Al on Sc's site in cubic Sc2O3 (Ia-3) (on the Sc site with 6 O neighbours at a mean 2.12 Å, net spin 1 μB at charge +1 and 0 μB at charge 0, in a metastable form at charge 0) was studied in DD-r²SCAN (remark: from an extrapolated curve; such values missed their lab check), where its relaxation energy (charge +1, from the geometry of charge 0) equals 1.49 eV and its Huang Rhys factor (charge +1, from the geometry of charge 0) equals 33. The S-vacancy pair (SO–VO) in monoclinic HfO2 (P21/c) (on the O site with 3 Hf neighbours at a mean 2.08 Å and the O site with 3 Hf neighbours at a mean 2.08 Å, net spin 1 μB at charge +1 and 0 μB at charge 0, in a metastable form at charge 0) was studied in r2SCAN (remark: such values missed their lab check), where its relaxation energy (charge +1, from the geometry of charge 0) equals 0.86 eV, its Huang Rhys factor (charge +1, from the geometry of charge 0) equals 30, its effective phonon energy (charge +1, along the +1/0 configuration coordinate) equals 22 meV, its relaxation energy (charge 0, from the geometry of charge +1) equals 0.77 eV, its Huang Rhys factor (charge 0, from the geometry of charge +1) equals 27 and its effective phonon energy (charge 0, along the +1/0 configuration coordinate) equals 21 meV. The As-Pt pair (AsSi–PtSi) in Si-I (net spin 1 μB at charge 0 and 2 μB at charge -1) was studied in r2SCAN (remark: the spin is unsure; one charge would lose its carrier to a band; such values missed their lab check), where its relaxation energy (charge 0, from the geometry of charge -1) equals 0.08 eV, its Huang Rhys factor (charge 0, from the geometry of charge -1) equals 4.0, its effective phonon energy (charge 0, along the 0/-1 configuration coordinate) equals 21 meV, its relaxation energy (charge -1, from the geometry of charge 0) equals 0.10 eV, its Huang Rhys factor (charge -1, from the geometry of charge 0) equals 4.8 and its effective phonon energy (charge -1, along the 0/-1 configuration coordinate) equals 20 meV. Pt on Zr's site in monoclinic ZrO2 (P21/c) (net spin 1 μB at charge -3 and 0 μB at charge -4, in a metastable form at charge -4) was studied in r2SCAN (remark: one charge is never the lowest (negative U); it has rearranged away from the named sites; such values missed their lab check), where its relaxation energy (charge -3, from the geometry of charge -4) equals 1.44 eV, its Huang Rhys factor (charge -3, from the geometry of charge -4) equals 77, its effective phonon energy (charge -3, along the -3/-4 configuration coordinate) equals 16 meV and its effective phonon energy (charge -4, along the -3/-4 configuration coordinate) equals 18 meV.